In4Ga4As5Sb3 in #38, substitutional Te impurity at the Sb site (site 2 of 2), 1 in 6 by rev-vdW-DF2 (remark: doubtful: it includes the strain energy of another functional's geometry) -> substitution energy E_sub -0.19 eV
Y3SeS2 in #164, substitutional Hf impurity at the Y site (next to 6 S), 1 in 12 by DFT-LDA -> substitution energy E_sub 1.96 eV
HfZr2PtSe8 in #10, substitutional Te impurity at the Se site (next to 2 Pt and 1 Zr), 1 in 16 by WC (remark: doubtful: it includes the strain energy of another functional's geometry) -> substitution energy E_sub 0.38 eV
strontium aluminum niobate in #225, substitutional Mn impurity at the Nb site, 1 in 4 by DFT (PBEsol) -> substitution energy E_sub 5.53 eV
Y2Co4GaGe3 in #21, substitutional Al impurity at the Ge site (4-fold site), 1 in 9 by DFT (PBEsol) -> substitution energy E_sub 0.25 eV
Y2IrRh in #225, substitutional Au impurity at the Ir site, 1 in 8 by DFT (r2SCAN) -> substitution energy E_sub 0.05 eV
ZrSn3Se8 in #2, substitutional S impurity at the Se site (site 1 of 4), 1 in 16 by DFT-LDA (remark: doubtful: it includes the strain energy of another functional's geometry) -> substitution energy E_sub -0.49 eV
ZnO in P3m1, Al substituting for Zn (site 6 of 6), 1 in 18 by AM05 (remark: doubtful: it includes the strain energy of another functional's geometry) -> substitution energy E_sub -2.30 eV
CaSb2 in Fddd, Bi substituting for Sb (next to 4 Ca and 8 Sb), 1 in 16 by hybrid DFT (HSE06) (remark: doubtful: the cells may differ in a second way, such as a distortion that only some of them made, so their differences needn't come from the stated change) -> substitution energy E_sub 0.05 eV
TiIr4Zn2Ga in P4/mmm, Mg substituting for Ti, 1 in 4 by PET-OMat-S (machine-learned potential) -> substitution energy E_sub 1.61 eV
Zn4STe3 in #156, substitutional Sb impurity at the Te site (site 2 of 3), 1 in 12 by DFT (PBEsol) -> substitution energy E_sub 1.33 eV
Ag2Bi2O2SSe in #99, substitutional Te impurity at the S site, 1 in 4 by HSE06+D3(BJ) (remark: doubtful: it includes the strain energy of another functional's geometry) -> substitution energy E_sub 0.69 eV
stephanite (Ag5SbS4), substitutional Mg impurity at the Sb site, 1 in 4 by hybrid DFT (HSE06) (remark: doubtful: it includes the strain energy of another functional's geometry) -> substitution energy E_sub -0.57 eV
Rb2GeCl4Br2 in #139, substitutional Te impurity at the Cl site, 1 in 16 by vdW-DF2 (remark: doubtful: it includes the strain energy of another functional's geometry) -> substitution energy E_sub 2.59 eV
La2Ir3AgSb4 in #115, substitutional Pt impurity at the Ir site (4-fold site), 1 in 12 by DFT (PBEsol) -> substitution energy E_sub -1.07 eV
NiIn3 in #136, substitutional Pb impurity at the In site (6-fold site), 1 in 24 by r2SCAN+SOC (remark: doubtful: it includes the strain energy of another functional's geometry) -> substitution energy E_sub 0.68 eV